HfZrC (space group P3m1), neutral V_C, 27-atom cell, from the pure elements | r²SCAN | ΔEf 2.89 eV
Y3O (space group P6322), neutral O vacancy, 24-atom cell, Y-rich | r²SCAN | ΔEf -0.01 eV
Ge4SSeTe2 (space group R3m), neutral Ge_S, 32-atom cell, from the pure elements | r2SCAN+rVV10 (remark: doubtful: it includes the strain energy of another functional's geometry) | ΔEf 1.68 eV
Cs2ZrCl4Br2 (space group C2/m), neutral Br vacancy, 36-atom cell, from the pure elements | r²SCAN | ΔEf 3.50 eV
TiTaC (space group P3m1), neutral V_C, 27-atom cell, from the pure elements | DFT-LDA (remark: doubtful: it includes the strain energy of another functional's geometry) | ΔEf 2.55 eV
MgLa3Al2 (space group P-3m1), neutral V_La (next to 4 Al and 4 Mg), 48-atom cell, from the pure elements | DFT-LDA (remark: doubtful: it includes the strain energy of another functional's geometry) | ΔEf 1.66 eV
UPdCu4 (space group F-43m), neutral Pd vacancy, 24-atom cell, from the pure elements | r²SCAN | ΔEf 2.78 eV
RbAgZnS2 (space group Cmme), neutral S_Ag, 40-atom cell, from the pure elements | r2SCAN+D4 | ΔEf 1.03 eV
Ta2Mo2S5Se3 (space group P3m1), neutral V_Se (site 2 of 3), 48-atom cell, from the pure elements | r2SCAN+D3(BJ) | ΔEf 3.30 eV
TaMoCuAl8 (space group Cm), neutral Mo_Al (next to 7 Al, 3 Cu and 2 Mo), 33-atom cell, from the pure elements | r2SCAN+SOC | ΔEf 0.93 eV
TiCo2NiSi5 (space group P3m1), neutral Ni vacancy, 36-atom cell, from the pure elements | MACE-MPA-0 (machine-learned potential) | ΔEf 2.89 eV
SrMgS2O8 (space group R-3), neutral O_i, 48-atom cell, from the pure elements | MACE-MPA-0+D3(BJ) (machine-learned potential) | ΔEf 2.54 eV
CsAgSiAs2 (space group C2/m), neutral V_As, 30-atom cell, from the pure elements | GGA-PBEsol | ΔEf 1.79 eV
Ca2Pd4CuAs3 (space group P-4m2), neutral V_Pd (site 1 of 3), 30-atom cell, from the pure elements | HSE (remark: doubtful: it includes the strain energy of another functional's geometry) | ΔEf 1.44 eV
Ca2RhIn8 (space group P4/mmm), neutral Rh_In (site 3 of 3), 33-atom cell, from the pure elements | PET-OMat-S (machine-learned potential) | ΔEf 0.71 eV
Nb3SnS6 (space group P6322), neutral S_Sn, 40-atom cell, from the pure elements | DFT-LDA (remark: doubtful: it includes the strain energy of another functional's geometry) | ΔEf 2.16 eV
CaHf4S8 (space group R-3m), neutral V_Hf (site 2 of 2), 26-atom cell, from the pure elements | GGA-PBEsol | ΔEf 5.95 eV
NbTi3O8 (space group Pmm2), neutral Nb_Ti (site 1 of 3), 24-atom cell, from the pure elements | vdW-DF3-opt2 (remark: doubtful: it includes the strain energy of another functional's geometry) | ΔEf 2.28 eV
Sr2Pt4Si3 (space group C2), neutral Pt vacancy (4-fold site), 36-atom cell, from the pure elements | HSE (remark: doubtful: it includes the strain energy of another functional's geometry) | ΔEf 1.99 eV
HfZrSe3Te (space group P-3m1), neutral V_Se (site 1 of 3), 36-atom cell, from the pure elements | r2SCAN+D3(BJ) | ΔEf 4.15 eV
ScAgZn2 (space group Fm-3m), neutral V_Ag, 32-atom cell, from the pure elements | r2SCAN+SOC | ΔEf 1.97 eV
Hf3TaS7Se (space group P3m1), neutral V_Hf (site 3 of 3), 36-atom cell, from the pure elements | vdW-DF-C09 (remark: doubtful: it includes the strain energy of another functional's geometry) | ΔEf 6.86 eV
La3Se2S (space group P-3m1), neutral Se_i, 24-atom cell, from the pure elements | GGA-PBEsol | ΔEf 0.58 eV
BiSF (space group Pnma), neutral V_F, 24-atom cell, from the pure elements | HSE06+D3(BJ) (remark: doubtful: it includes the strain energy of another functional's geometry) | ΔEf 4.47 eV
Sn3SiGe4 (space group Amm2), neutral Ge vacancy (site 3 of 3), 32-atom cell, from the pure elements | r²SCAN | ΔEf 1.82 eV
V3MnGa2C2 (space group P3m1), neutral H_i, 32-atom cell, from the pure elements | MACE-MPA-0 (machine-learned potential) | ΔEf 0.13 eV
In4AlP3As2 (space group Imm2), neutral Al_P (next to 4 In), 30-atom cell, from the pure elements | DFT-LDA (remark: doubtful: it includes the strain energy of another functional's geometry) | ΔEf 2.39 eV
ThCr2Si2-type LaCo2Si2, neutral Si_Co, 25-atom cell, from the pure elements | r²SCAN | ΔEf 0.90 eV
Al8PAs3Sb4 (space group Pm), neutral V_Al (site 5 of 8), 32-atom cell, from the pure elements | MACE-MPA-0 (machine-learned potential) | ΔEf 1.94 eV
Hf4SSe6Te (space group P3m1), neutral V_Se (site 5 of 6), 36-atom cell, from the pure elements | MACE-MPA-0 (machine-learned potential) (remark: doubtful: it includes the strain energy of another functional's geometry) | ΔEf 2.74 eV
TaVW4 (space group P4/mmm), neutral Ta_W (next to 4 Ta, 1 V and 9 W), 24-atom cell, from the pure elements | AM05 (remark: doubtful: it includes the strain energy of another functional's geometry) | ΔEf 0.11 eV
YAM (Y4Al2O9), neutral V_Y (site 4 of 4), 60-atom cell, from the pure elements | r2SCAN+D3(BJ) | ΔEf 15.36 eV